DFT results

[HSE06] alpha-quartz silicon(IV) oxide, B–B complex (BSi–BSi), charge -1, spin 1/2, about C1 symmetry, nucleus: B with 4 O at 1.43 to 1.59 Å, part of the defect, 1.59 Å from the atom with the most spin (remark: in a test radical the isotropic part was over 25% off the all-electron value): isotropic ¹¹B hyperfine coupling a = -15.8 MHz, axial ¹¹B hyperfine coupling b (A∥ = a + 2b) = 3.27 MHz
[r2SCAN] Ta substituting for Al at the Σ3 (112)[1-10] symmetric tilt grain boundary in CsCl-type RuAl, 2.29 at/nm² of solute: shortest Ta-Ru distance = 2.59 Å, shortest Ta-Al distance = 3.01 Å, Bader charge of the Ta solute = 1.37 e, expansion normal to the boundary, relative to the clean one = 0.07 Å
[RPBE//rev-vdW-DF2] the reaction SiH2N(C(CH3)(NCH(CH3)2))(CH(CH3)2)* → SiHN(C(CH3)(NCH(CH3)2))(CH(CH3)2)* + H* on Co/Si-terminated CoSi2(110) (remark: not checked against measurements): reaction energy (each species adsorbed separately) = 0.06 eV
[HSE06 on r2SCAN+rVV10 geometries] antipolar orthorhombic (Pbca) ZrO2 with La on 12.5% of the cation sites and F on 6.25% of the anion sites, stress-free, one quasi-random Zr28La4O60F4 cell (remark: not checked against measurements): calculated band gap (counting any defect levels) = 5.3 eV
[transition-state theory on RPBE with r2SCAN+rVV10's prefactor] a single Al adatom at a B step (with a triangular microfacet), with In in every second site of its edge, of Al(111) (remark: the same calculation in r2SCAN+rVV10 missed its lab check on barriers; the adatom is metastable, as it's lower once it enters or rearranges the surface; the added element's arrangement is assumed; the prefactor is assumed, and may be tenfold off; only a scale, as the barrier is under 3 kT): rate per path of descending the step by exchange (250 °C) = 2.3e+11 s⁻¹, rate per path of descending the step by exchange (400 °C) = 4e+11 s⁻¹
[r2SCAN+rVV10] β-Si3N4(0001) (6.0 NH2/nm², 6.0 NH/nm²), surface N atom (bonded to H and Si, and to Si of the adsorbate; donating an H bond to N; level with the adsorbate-free surface's top heavy atom) beside the adsorbed product of the step N-H* + SiHCl3 → N-SiHCl2* + HCl, adsorbed at a surface density of 0.67 × 10¹⁴ per cm² (remark: the product may have lower forms): bond length N-H = 1.03 Å, bond length N-Si = 1.74 Å, bond length N-Si (to the adsorbate) = 1.67 Å, hydrogen-bond length from H to its acceptor (donated to N) = 1.90 Å
[RPBE] AlMo3 (space group Pm-3n, #223), chlorine displaced off-center from the molybdenum lattice site (remark: not checked against measurements): formation energy relative to that of Cl's most stable site (extreme Mo-rich limit, where a native defect costs no energy) = 1.09 eV, formation energy relative to that of Cl's most stable site (extreme Al-rich limit, where a native defect costs no energy) = 0.00 eV, formation energy relative to that of Cl's most stable site (chemical potentials midway between their two extremes) = 0.00 eV
[transition-state theory on optB88-vdW//r2SCAN+rVV10] Mo (110), bare, MoCl5 adsorbed on a full inhibitor layer of thiophene (bound by thiophene → C4H4S*; 2.6 per nm²), less one molecule per cell,, surface cell area 1.54 nm², p = 10 Pa (remark: not checked against measurements; with estimated vibrations): log10 of the equilibrium fractional coverage by the intact molecule, ignoring reactions (400 °C) = 0.0
[transition-state theory on HSE06-D3(BJ)//r2SCAN+rVV10] otherwise H-covered Si(001)-2×1, with one Sn atom just under the site, reaction SiHCl3(g) → SiHCl2* + Cl* (dissociative adsorption) at the two atoms of one dimer (bare Si and bare Si), 2.36 nm² cell (remark: r2SCAN+rVV10 missed its lab check on barriers): log10 of the rate of crossing the barrier in s⁻¹ (from the gas at 1 Torr, per free site, 400 °C) = 3.5, log10 of the rate of crossing the barrier in s⁻¹ (from the gas at 1 Torr, per free site, 600 °C) = 3.0, log10 of the rate of crossing the barrier in s⁻¹ (from the gas at 1 Torr, per free site, 800 °C) = 2.8, log10 of the rate of crossing the barrier in s⁻¹ (from the gas at 1 Torr, per free site, 1000 °C) = 2.6, log10 of the rate constant of crossing the barrier in s⁻¹ (from the adsorbed state, 400 °C) = 10.7, log10 of the rate constant of crossing the barrier in s⁻¹ (from the adsorbed state, 600 °C) = 10.9
[optB88-vdW//rev-vdW-DF2] dissociation of adsorbed Al(CH3)Cl into Al(CH3)* and Cl* on Al-terminated Al3Ta(110) (remark: the same calculation in rev-vdW-DF2 missed its lab check; the top lies below the separated reactants or products): activation barrier from the adsorbed reactant = 0.36 eV
[HSE06 on r2SCAN geometries] amorphous In-Ga-Zn oxide (In:Ga:Zn = 2:3:1), O atom (bonded to 1 In and 2 Ga; 2.65 Å from the defect) at an O vacancy holding one H (charge +1; as H on metal; the missing O was bonded to 1 In, 2 Ga and 1 Zn; nearest metals Ga at 2.0 Å, Ga at 2.2 Å, Zn at 2.2 Å, In at 2.6 Å and Ga at 2.9 Å) (remark: such values missed their lab check; a learned potential made the glass; includes a lasting rearrangement of the glass): quadrupole coupling C_Q of ¹⁷O = 5.32 MHz
[HSE06] O vacancy that has trapped two H in amorphous Ga2O3, mean over sites, Fermi level at the conduction band minimum, against ½O2 and ½H2 (remark: a learned potential made the glass; not checked against measurements): formation energy (charge +2) = 4.87 eV, formation energy (charge 0) = 4.46 eV
[r2SCAN] amorphous InGaZnO4 of low density (4.75 g/cm³), O atom (bonded to 2 In and 1 Ga; 3.30 Å from the defect) at an O vacancy (charge +2; the missing O was bonded to 3 In; nearest metals In at 2.4 Å, In at 2.6 Å, In at 2.9 Å, Zn at 3.1 Å and In at 4.0 Å) (remark: such values missed their lab check; a learned potential made the glass): quadrupole coupling C_Q of ¹⁷O = 5.43 MHz, field-gradient asymmetry η = 0.54
[scalar-relativistic ωB97M-V] single gas-phase pair of neutral N and K atoms, most stable electronic state found, E = 0 for the dissociated atoms (remark: not checked against measurements): interaction energy (0.35 Å apart) = 894.2 eV, interaction energy (0.4 Å apart) = 647.0 eV, interaction energy (0.45 Å apart) = 485.1 eV, interaction energy (0.5 Å apart) = 372.6 eV, interaction energy (0.6 Å apart) = 220.8 eV, interaction energy (0.7 Å apart) = 126.4 eV
[PBEsol] TiO2/SiO2 superlattice (rutile phase, (001) stacking), 5/1 periodicity in cation planes, lattice fixed at its zero-stress parameters, space group C2/m, directions as in ideal rutile with a ≤ b, single domain at T = 0 K (remark: the same calculation in r2SCAN+rVV10 missed its lab check; undoped rutile TiO2 comes out much too soft): lowest principal static permittivity = 69.7, middle principal static permittivity = 88.3, highest principal static permittivity = 150
[r2SCAN] monoclinic hafnium(IV) oxide (space group P21/c, #14), Si–N complex (Si_Hf–N_i), charge -1, at a 4-fold site of O, C1 symmetry, local vibrational mode: the highest of 4, mainly a stretch of O-N: share of the mode's kinetic energy (on an O 1.45 Å from the defect's N) = 0.48, share of the mode's kinetic energy (on the defect's N) = 0.43, share of the mode's kinetic energy (on the defect's Si) = 0.03, share of the mode's kinetic energy (on an O 1.65 Å from the defect's Si) = 0.02
[DD-PBE0 on HSE06 geometries] wurtzite aluminium nitride, N on the Al site (NAl), charge +3, spin 1/2, about Cs symmetry, nucleus: Al with 4 N at 1.88 to 1.91 Å, 4.77 Å from the atom with the most spin, mean of 2 alike (remark: the sign means little, as η is near 1): quadrupole coupling eQVzz/h of ²⁷Al = 2.62 MHz
[PBEsol] rutile TiO2 with 1 Hf for Ti in 8 formula units, (101) film clamped to the lattice of SnO2, space group P1, the ideal rutile cell's axes (remark: not checked against measurements; for one orientation of the dopants): lattice constant a = 4.778 Å, lattice constant b = 4.769 Å, lattice constant c = 2.956 Å, volume per formula unit = 33.63 Å³, largest deviation of a cell angle from 90° = 3.0 degrees
[DD-PBE0 on HSE06 geometries] anatase TiO2 (space group I41/amd), Fe on Ti's site, charge -2, spin 2, about D2d symmetry, nucleus: Ti with 6 O at 1.87 to 2.02 Å, 3.02 Å from the atom with the most spin, mean of 4 alike (remark: not checked against measurements): quadrupole coupling eQVzz/h of ⁴⁷Ti = 3.44 MHz
[HISS] N_O in amorphous In-Ga-Zn-O (In:Ga:Zn = 2:1:1), at an O site with original In–O bond lengths of 2.10, 2.17, 2.19 and 2.38 Å (remark: a learned potential made the glass; not checked against measurements, and a related check on crystals missed; one site in one model): reaction energy of filling the O vacancy (negative if favourable) (from ½N2, charge 0 when empty and -1 when filled, Fermi level at the conduction band minimum) = -0.64 eV, reaction energy of filling the O vacancy (negative if favourable) (from ½N2, charge +2 when empty and -1 when filled, Fermi level at the conduction band minimum) = -2.26 eV
[transition-state theory on rev-vdW-DF2//r2SCAN+rVV10] bare W(110), reaction HfCl4 → HfCl3* + Cl* at a full inhibitor layer of N,N-dimethylaniline (bound by PhNMe2 → C8H10N* + ½ H2; 2.0 per nm²), less one molecule per cell,, 1.48 nm² cell, gas at 10 Pa (remark: not checked against measurements; from a constrained structure, not a true saddle; the product can fall back, so it assumes a further step that takes 1 s; with estimated vibrations): log10 of the net rate per site in s⁻¹, ignoring competing reactions (150 °C) = -2.9, log10 of the net rate per site in s⁻¹, ignoring competing reactions (250 °C) = -2.3, log10 of the net rate per site in s⁻¹, ignoring competing reactions (350 °C) = -1.8
[r2SCAN+rVV10] La-substituted polar orthorhombic Hf0.5Zr0.5O2 with La on 6.25% of cation sites and 1.56% of the O sites vacant to compensate it, (001) film with εxx = εyy = +2% in the film plane, one Hf15Zr15La2O63 SQS supercell, homogeneous reversal via space group Pbcm, O atoms traversing the cation planes (remark: this method missed its lab check; real films switch at far lower fields): intrinsic coercive field from the path's steepest slope (forward) = 15.7 MV/cm, intrinsic coercive field from the path's steepest slope (backward) = 15.2 MV/cm
[r2SCAN+rVV10] Mg-substituted polar orthorhombic HfO2 with Mg on 3.12% of cation sites and 1.56% of the O sites vacant to compensate it, (111) film, 0% biaxial strain, one Hf31MgO63 SQS: density = 10.282 g/cm³, effective polar phonon frequency = 309 cm-1
[harmonic transition-state theory on RPBE//rev-vdW-DF2] cyclo[C(O)CH2CH2CHCHCH2CH2CH]* + O* → cyclo[C(O)CH2CHCHCHCH2CH2CH]* + OH* on Cu(111): log10 of the forward rate constant in s⁻¹ (200 °C, per site at unit coverages) = 6.1, log10 of the forward rate constant in s⁻¹ (300 °C, per site at unit coverages) = 7.2, log10 of the forward rate constant in s⁻¹ (400 °C, per site at unit coverages) = 7.9, log10 of the backward rate constant in s⁻¹ (300 °C, per site at unit coverages) = 9.1